When trigonal KLi2LaBi2 in P-3m1 is calculated with DFT-PBEsol, the hole mass (harmonic mean over directions) is 0.441 m_e, the shear modulus (Hill average) is 19.50 GPa, the Young's modulus (Hill average) is 45.46 GPa, the elastic constant C11 is 65.27 GPa and the elastic constant C12 is 4.32 GPa.